PBEsol gives w-GaN:Gd with Gd at 8.33% of cation sites (relaxed lattice parameters and positions (zero stress), one Ga44Gd4N48 SQS, no configurational averaging) (remark: not checked against measurements) a static permittivity perpendicular to c (at fixed strain) of 10.80 and a static permittivity along c (at fixed strain) of 12.31.